Simulation summary

CaIn2TeS3 [C2] / r2SCAN / harmonic average of the effective mass of holes over crystal directions: 1.070 m₀
monoclinic Au₆Sn₂Bi [C2/c] / HSE06 / density of states within about 0.4 eV of the Fermi energy: 0.311 states/eV per atom
MnP-type platinum silicide, aluminum substitutional on platinum, 1-in-16 replacement / LDA (remark: doubtful: it includes the strain energy of another functional's geometry) / ΔE_sub: 2.01 eV
hexagonal Pt₃Pd₃Ge₂Si [P6̄] / LDA / density of states within about 0.4 eV of the Fermi energy: 0.231 states/eV per atom
TiMnSb [P4/nmm] / OFR2 (remark: doubtful: it includes the strain energy of another functional's geometry) / E_f: -0.34 eV/atom
Sc2ZnAl3 [Pmm2], neutral Zn vacancy, 36-atom cell, from the pure elements / r2SCAN / ΔEf: 1.73 eV
BaSr₂FeO₅, (010) film, approximately 12 Å thick, indexed in the ordered unit cell, with S on the outermost O sites / PBEsol (remark: doubtful) / electron work function: 3.73 eV
monoclinic Ca₂VMnO₇ [Cm], neutral oxygen vacancy (site 1 of 5), simulation box of 33 atoms / PBEsol+U / cell spin magnetic moment: 8 μ_B / maximum local spin moment: 2.870 μ_B
orthorhombic MgZn₄S₄Se(100) surface [Imm2], thickness t = 7.7 Å / PBEsol / IP: 5.92 eV
tetragonal CuIn₂ [I4₁/acd], neutral indium-on-copper antisite defect, simulation box of 24 atoms / PBEsol / density of states within about 0.4 eV of the Fermi energy: 0.313 states/eV per atom
rhombohedral Ag₇In₆(101̄1) surface [R3̄m], thickness t = 14.4 Å / PBEsol / surface formation energy: 0.68 J/m2
monoclinic ScBiSe₃(010) surface [P2₁/m], thickness t = 3.9 Å / PBEsol / surface formation energy: 0.39 J/m2
monoclinic K₂SnBr₄(100) surface [C2/m], thickness t = 12.4 Å / HSE06 / electron affinity: 3.24 eV
hexagonal Cu₃Sn [P6₃/mmc], tantalum substitutional on copper, 1-in-18 replacement / optB88-vdW / density of states within about 0.4 eV of the Fermi energy: 0.330 states/eV per atom
tetragonal Pb₄GeTe₅(100) surface [I4], thickness t = 15.0 Å / HSE06 / theoretical bandgap energy: 1.40 eV
SnGe7Se7Te [Pmm2], neutral Se interstitial, 32-atom cell / r2SCAN / theoretical largest gap near EF: 0.248 eV / theoretical E_LUMO − E_HOMO: 0.248 eV
β-lithium orthotantalate, rhenium substitutional on tantalum, 1-in-4 replacement / HSE06 / ΔE_sub: 5.76 eV
orthorhombic TiV₂C(010) surface [Cmcm], thickness t = 4.3 Å / r2SCAN / surface formation energy: 2.65 J/m2
CrNiMo2B2 [Pnc2] / HSE06 (remark: doubtful: it includes the strain energy of another functional's geometry) / E_f: -0.03 eV/atom
triclinic Ti₈O₁₅ [P1̄], nitrogen substitutional on oxygen (site 14 of 15), 1-in-30 replacement / BLYP (remark: doubtful: it includes the strain energy of another functional's geometry) / ΔE_sub: 3.19 eV
tetragonal CsKPdH₂ [I4mm] / MACE-MPA-0 (machine-learned potential) (remark: without LO-TO splitting) / top zone-centre optical mode: 1690 1/cm
monoclinic In₂Ga₃AsSb₄ [Cm], neutral gallium-on-indium antisite defect (next to 3 As and 1 Sb), pure-element reservoirs, 30-atom supercell / optPBE-vdW (remark: doubtful: it includes the strain energy of another functional's geometry) / ΔEf: -0.21 eV
orthorhombic SrCaCo₄Ga₄ [F222] / AM05 (remark: doubtful: it includes the strain energy of another functional's geometry) / E_f: -0.19 eV/atom
YRu2CP [Cmcm] / HSE06 / theoretical bandgap energy: 0.00 eV